Crystal & Symmetry & Theory & Computed smallest direct gap [eV] \\
\hline
PbClBr & Pnma, orthorhombic & LDA & 3.362 \\